According to HSE06, Mg on Ga's site next to interstitial H in zinc-blende GaAs (space group F-43m) (charge -1, spin 1/2, about Cs symmetry, nucleus: As with 1 H at 1.71 Å, 3 Ga at 2.45 to 2.57 Å and 1 Mg at 2.58 Å, 1.71 Å from the atom with the most spin) (remark: this charge is never the stable one; not fully relaxed; the isotropic part lacks core polarization; in a test radical the isotropic part was over 25% off the all-electron value) has a smallest-magnitude principal value of the ⁷⁵As hyperfine tensor of 567 MHz, an intermediate-magnitude principal value of the ⁷⁵As hyperfine tensor of 618 MHz and a largest-magnitude principal value of the ⁷⁵As hyperfine tensor of 677 MHz.